| Crystal | Case | Theory | Remark | Forward barrier [eV] |
|---|---|---|---|---|
| a Si dangling bond (backed by three C) near the interface of nitrided SiO2 on the polar faces of 4H-SiC | 0.7 Å into the 4H-SiC from interface 1, the Si face, (0001), of 4H-SiC against nitrided SiO2, total charge 0, reaction: Si-H + HCl → Si-Cl + H2 | r2SCAN | one path at one site in one model; not checked against measurements | 1.09 |